DFT results

monoclinic SrAg2RuF8 (P2/m) was studied in DFT-r2SCAN, where its Neel temperature equals 3.3 K, its mean field temperature equals 6.1 K, its Curie Weiss temperature equals -1.9 K, its magnon bandwidth equals 2.2 meV, its fastest magnon speed equals 1.2 km/s and its slowest magnon speed equals 0.20 km/s.